Computed values

HSE06 on r2SCAN+rVV10 geometries predicts that a freestanding (101)-oriented ZrO2 thin film 7 cation layers thick, cut from the ferroelectric orthorhombic Pca2_1 phase (bulk P ∥ c, clean slab) (remark: not checked against measurements; it may have no barrier to the lower form; only metastable; the k-mesh can miss a band edge) has a depth of the bulk conduction band minimum below the vacuum level of the positive polar face of 1.21 eV and an electron affinity E_vac − EC (bulk EC, surface with negative bound polarization charge) of 2.77 eV.